Calculated properties

formula; space group; system; functional; result
triclinic Mg₃CdTi₄N₈; P1; -; DFT-PBEsol; harmonic average of the effective mass of holes over crystal directions 0.929 m₀
monoclinic AuAgCuIn₃; C2/m; (110) surface plane, 4.7 Å thin film; r2SCAN+SOC; E_vac − EF 4.29 eV